compound & case & functional & remark & shortest bond from adsorbate Mo to surface Ta [Å] \\
\hline
MoCl5 at bare θ-TaN(0001) with Ta termination & coverage 1.12 per nm², reacted: split into MoCl2 (on Ta) and 3 × Cl (on Ta), 3 Mo-Cl bonds opened & rev-vdW-DF2 & the surface is metastable, as it has a lower form & 2.55 \\